According to PBEsol on HSE06 geometries, the (H_i–Ti_Al) defect complex in 2H-AlN (charge -2, spin 1, about Cs symmetry, nucleus: H with 1 Ti at 1.76 Å and 2 Al at 1.78 Å, part of the defect, 1.76 Å from the atom with the most spin) has an isotropic ¹H HFCC a_iso of -15.8 MHz, a ¹H anisotropic hyperfine constant b (A∥ = a + 2b) of 7.95 MHz and a Voronoi spin population of the atom of 0.101 electrons.
At the PBEsol on HSE06 geometries level, the (H_i–Mn_Ga) defect complex in wurtzite GaN (charge 0, spin 5/2, about C3v symmetry, nucleus: H with 1 N at 1.01 Å and 1 Mn at 1.90 Å, part of the defect, 1.9 Å from the atom with the most spin) shows an isotropic ¹H HFCC a_iso of -3.40 MHz, a ¹H anisotropic hyperfine constant b (A∥ = a + 2b) of 12.4 MHz and a Voronoi spin population of the atom of 0.139 electrons.
At the DD-PBE0 on HSE06 geometries level, the (H_i–Mg_B) defect complex in c-BN (charge -1, spin 1/2, about C3v symmetry, nucleus: H with 3 B at 1.61 Å, 1 Mg at 1.67 Å and 3 N at 1.83 Å, part of the defect and with the most spin) (remark: this charge is never the stable one) shows an isotropic ¹H HFCC a_iso of 1325 MHz, a ¹H anisotropic hyperfine constant b (A∥ = a + 2b) of 1.62 MHz and a Voronoi spin population of the atom of 0.506 electrons.
At the PBEsol on HSE06 geometries level, the (H_i–Sr_Hf) defect complex in monoclinic HfO2 (space group P21/c, No. 14) (charge 0, spin 1/2, about C1 symmetry, nucleus: H with 1 O at 0.97 Å, 1 Hf at 2.36 Å and 1 Sr at 2.75 Å, part of the defect, 3.88 Å from the atom with the most spin) (remark: this charge is never the stable one) shows an isotropic ¹H HFCC a_iso of 0.01 MHz, a ¹H anisotropic hyperfine constant b (A∥ = a + 2b) of 0.88 MHz and a Voronoi spin population of the atom of 0.000 electrons.